## BeSb2Sn, film, in (110) orientation,, ~11 Å thick, indexed on the ordered crystal's axes
PBEsol results
lattice constant a: 8.528 Å
lattice constant b: 12.12 Å
mean distance to the nearest neighbour: 2.519 Å
height between the outermost atoms: 9.201 Å

## CuTi3 (#221), vanadium dopant on a titanium site, 1 in every 24 substituted
r2SCAN results
lattice constant a: 3.953 Å
mean distance from the doped site to its 12 nearest neighbours: 2.753 Å
change in volume per atom: -0.778 %

## hcp Ag (#194), substitutional aluminum, 1 in every 36 substituted
r2SCAN results
lattice constant a: 2.901 Å
lattice constant c: 4.738 Å
mean distance from the doped site to its 12 nearest neighbours: 2.874 Å
change in volume per atom: -0.481 %

## BiSc4SeTe2 (#10), antimony dopant on a bismuth site, 1 in every 4 substituted
r2SCAN results
lattice constant a: 7.134 Å
lattice constant b: 4.096 Å
lattice constant c: 7.121 Å
mean distance from the doped site to its 6 nearest neighbours: 2.856 Å
change in volume per atom: -0.422 %

## ordered Ge1.5Si1.5C4 (#160), phosphorus dopant on a silicon site (site 2 of 3), P doping level: 16.7%
r2SCAN results
lattice constant a: 3.095 Å
lattice constant c: 52.73 Å
mean distance from the doped site to its 4 nearest neighbours: 1.846 Å
change in volume per atom: -0.325 %

## AgSO4 (I-4)
r2SCAN results
lattice constant a: 5.892 Å
lattice constant c: 4.683 Å

## C15 Co2Ti, antimony dopant on a titanium site, 1 in every 16 substituted
PBEsol results
lattice constant a: 6.568 Å
mean distance from the doped site to its 16 nearest neighbours: 2.790 Å
change in volume per atom: 0.681 %

## BaInO5Ta, film, in (110) orientation,, ~11 Å thick, indexed on the ordered crystal's axes
PBEsol results
lattice constant a: 6.065 Å
lattice constant b: 7.710 Å
mean distance to the nearest neighbour: 2.034 Å
height between the outermost atoms: 9.097 Å